DFT results

tetragonal ZrNiP2 (P4/nmm, no. 129) by r²SCAN => 1D u_rms(Zr) at 0 K 0.035 Å, 1D u_rms(Ni) at 0 K 0.041 Å, 1D u_rms(P) at 0 K 0.047 Å
rhombohedral Cu3PtO6 (R3, no. 146), calculated at 600 K by r²SCAN => lattice thermal conductivity 4.5 W/m·K, κ_L (isotopically pure) 4.5 W/m·K, phonon thermal conductivity for a grain size of 100 nm 3.5 W/m·K, lattice thermal diffusivity (D_lat) 1.2 mm²/s, isochoric heat capacity Cv 3.87 MJ/(m³ K), specific-heat-weighted anharmonic phonon linewidth in percent of frequency 3.8
cubic Li2AgIn (F-43m, no. 216) by r²SCAN => root-mean-square Fermi velocity 1.11 ×10⁶ m/s, logarithmic average phonon frequency ω_log 12 meV, ħω̄_2 21 meV, EPC constant λ × second moment of the phonon energy ⟨ω²⟩ 170 meV², phonon energy ħω where cumulative λ(ω) reaches λ/2 12 meV, maximum phonon energy 44 meV
orthorhombic ScPdGa (Pnma, no. 62) by r²SCAN => percentage change in lattice constant a for a volume change of 1% 0.64, percentage b-axis strain at 1% volumetric strain 0.20, percent change in lattice parameter c per 1% change in volume 0.16
Cu3VSe2S2 (Cmm2), at 600 K by r²SCAN => third-order force as a percentage of the second-order force for classical thermal displacements 28, percentage contribution of four-phonon processes to the scattering of heat-carrying phonons 22, percent of lattice heat conduction due to interband phonon tunneling 2
B2 HfPt (Pm-3m) by r²SCAN (remark: has imaginary modes) => min. phonon freq. (imag. as negative) -63 cm^-1, frequency of the highest phonon mode 164 cm^-1
afwillite (Ca3Si2O6(OH)2·2H2O) by r²SCAN => electronic contribution to the dielectric constant 2.70, ionic dielectric constant 5.34, optical refractive index 1.64, optical birefringence 0.017, electronic zero-frequency reflectivity R(0) 0.059, electronic dipole polarizability 18.4 Å³ per formula unit; vs experiment: refractive index 1.62 (afwillite, at 589 nm)
orthorhombic CoSbS (Pbca, no. 61), n-type carriers by r2SCAN with spin–orbit coupling (remark: The undoped crystal's own electrons and holes change the coefficient by 10 μV/K or more up to 10¹⁸ per cm³ at 600 K and up to 10²⁰ at 900 K, and the second set's often at heavier doping and lower temperature too. Those values hang on the gap, and on giving electrons and holes the same relaxation time. r2SCAN usually makes a gap too narrow. HSE06 gives these bands a gap of 1.32 eV) => S (300 K, doping 1e+18 cm⁻³) -608 μV K⁻¹, S (300 K, doping 1e+19 cm⁻³) -410 μV K⁻¹, S (300 K, doping 1e+20 cm⁻³) -218 μV K⁻¹, S (300 K, doping 1e+21 cm⁻³) -94 μV K⁻¹
wurtzite-derived MnGeN2 by r²SCAN => mean force-constant self-term for Mn 152 N/m, mean force-constant self-term for Ge 424 N/m, mean force-constant self-term for N 288 N/m
orthorhombic Rb2PtTe2 (Immm, no. 71), n-type carriers by HSE06 with spin–orbit coupling => (PF/τ)_max (300 K) 21 ×10¹⁰ W/(m K² s), (PF/τ)_max (600 K) 45 ×10¹⁰ W/(m K² s), (PF/τ)_max (900 K) 65 ×10¹⁰ W/(m K² s)
orthorhombic BaSnSi2O6 (Cmcm, no. 63) by r²SCAN => frequency of the highest phonon mode 1193 cm^-1, highest zone-center longitudinal optical phonon frequency 1193 cm^-1, average phonon frequency 429 cm^-1, Debye temperature θ_D from the average phonon frequency 823 K, largest gap in the phonon spectrum 84 cm^-1, ZPE 79.8 meV atom⁻¹
tetragonal CsNaTe (P4/nmm, no. 129) by r2SCAN and r2SCAN+rVV10 => electronic contribution to the dielectric constant 3.97, ionic dielectric constant 3.50, optical refractive index 1.99, optical birefringence 0.023, electronic zero-frequency reflectivity R(0) 0.110, electronic dipole polarizability 14.1 Å³ per formula unit